{"formula": "bulk AlF3", "sg": "R-3c", "case": "etch reaction AlF3(s) + 2 pyridine(g) → AlF3(py)2(g) (py = pyridine)", "xc": "RPBE//r2SCAN+rVV10", "remark": "only r2SCAN+rVV10 has a lab check's verdict", "overall reaction energy per atom removed [eV]": -0.12}
{"formula": "fluorinated (0001)-oriented alpha-phase Al2O3, fluorine areal density 10.2×10¹⁴ cm⁻²", "case": "reaction Al* + 3 F* + Hacac(g) → Al vacancy + AlF2(acac)(g) + HF(g) at a top Al atom (originally bonded to 3 F and 3 O), on a reconstructed surface, cell area 1.37 nm²", "xc": "HSE06-D3(BJ)//r2SCAN+rVV10", "remark": "r2SCAN+rVV10 missed its lab check on which materials etch; the starting site has a lower form; the surface has many rebuilt forms, and lower ones may exist", "overall reaction energy per atom removed [eV]": 3.34}